DFT results

When a Zn atom (bonded to 4 O; 2.98 Å from the defect) at an O vacancy holding one H (charge +1; as H on metal; the missing O was bonded to 1 In, 1 Ga and 1 Zn; nearest metals Zn at 1.8 Å, In at 2.0 Å, Ga at 2.8 Å, Zn at 3.0 Å and Zn at 3.3 Å) in underdense amorphous InGaZnO<sub>4</sub> of density 5.24 g/cm³ is calculated with DFT (r2SCAN) (remark: such values missed their lab check; a learned potential made the glass; the structure isn't a minimum in HSE06), the C_Q(⁶⁷Zn) is -18.6 MHz and the η<sub>Q</sub> is 0.60.